Ag2Cu3O4 (C2/m) was studied in r2SCAN+U, where its density ρ equals 7.51 g cm⁻³ and its density of states at the Fermi level equals 0.017 per eV per atom.

The (101) surface of NaLi3Hg2O4 (C222) was studied in r²SCAN, where its γ_surf equals 0.30 J/m².

Within r2SCAN+U+rVV10, Mn(NH2)2 (P42/nmc) is found to have a magnetization M of 0.00 μB/atom.

Within r²SCAN, trigonal InGeRuO6 (P312, #149) is found to have a formation energy per atom of -1.54 eV atom⁻¹.

Within r²SCAN, rhombohedral Ta2MoC2 (R3m, #160) is found to have a formation energy per atom of -0.50 eV atom⁻¹.

rhombohedral CoNi6Ga (R-3m, #166) was studied in r²SCAN, where its highest magnetic moment on any atom equals 2.03 μB, its saturation magnetic polarisation J_s equals 0.69 T, its magnitude of the spin polarization at the Fermi level equals 67 % and its E(lowest non-FM order) − E(FM) equals 10 meV per magnetic atom.

Within r2SCAN+rVV10, orthorhombic IrO(AsO4) (P2_12_12_1, #19) is found to have a formation energy per atom of -1.00 eV atom⁻¹.

LiPN2 (Pca21) was studied in r²SCAN, where its density ρ equals 2.95 g cm⁻³, its energy relative to competing phases equals -212 meV/atom and its cohesive energy E_c equals 4.60 eV atom⁻¹.

Within r2SCAN+rVV10, monoclinic LaSi3As5 (P2_1, #4) is found to have an energy relative to competing phases of 52 meV/atom.

orthorhombic Ir2O3 (Pmn2_1, #31) was studied in r²SCAN, where its average volume per atom equals 11.1 Å3/atom.

monoclinic CsBi5Fe6O17 (C2, #5) was studied in HSE, where its calculated minimum direct band gap equals 3.40 eV.

trigonal SnIrTeSe6 (P312, #149) was studied in r2SCAN+rVV10, where its density ρ equals 6.78 g cm⁻³, its energy relative to competing phases equals 241 meV/atom, its cohesive energy E_c equals 3.37 eV atom⁻¹ and its density of states at the Fermi level equals 0.76 per eV per atom.